Q: What does PBEsol give for the band of the torsion of OH bonded to Si (mixed with the symmetric N-C stretch of CH3 bonded to N; the 2nd highest in wavenumber of 3 such; one mode per cell) at the reacting site after the step O-H* + SiMe2(NMe2)2 → O-SiMe(NMe2)2* + CH4 on Q³ α-cristobalite SiO2(101) surface (4.9 SiOH nm⁻²) (lateral cell size 1.6 nm²) (remark: not checked against measurements; the product may have lower forms)?
A: The per-cell infrared absorption intensity for light polarized normal to the surface is 43 km/mol.